First-principles data

r²SCAN gives SnPtS2Se2 (space group P2/m) (remark: doubtful: it includes the strain energy of another functional's geometry) a formation energy per atom of -0.5 eV atom⁻¹. PET-OMat-S (machine-learned potential) gives ordered Ge₂.₅Si₀.₅N₄ (space group I4̄) a formation energy per atom of -0.2 eV atom⁻¹. PBEsol predicts that zirconium orthosilicate (ZrSiO₄) (space group P4̄m2) (remark: doubtful: it includes the strain energy of another functional's geometry) has a formation energy per atom of -2.6 eV atom⁻¹. Experiment gives ZrSiO4 (phase not stated) a formation enthalpy of -2036 kJ/mol (298 K). PBEsol gives ordered In₂S₂.₅Se₀.₅ (space group C2) (remark: doubtful: it includes the strain energy of another functional's geometry) a formation energy per atom of -0.5 eV atom⁻¹.